Calculated properties

ZrAuCu, (100)-oriented film, ~8 Å thick, outermost Au replaced by Pt by DFT (PBEsol) → work function 4.08 eV
MgCd2HgSe4 (space group Pmm2), neutral Cd-on-Hg antisite, 32-atom cell by DFT-LDA → calculated widest gap near the Fermi level 0.550 eV, calculated gap between filled and empty levels 0.550 eV